Simulation summary

Compound & Symmetry & Method & Formation energy [eV/atom] \\
\hline
CaYCuSe$_{3}$ & Cmcm & r²SCAN & -1.74 \\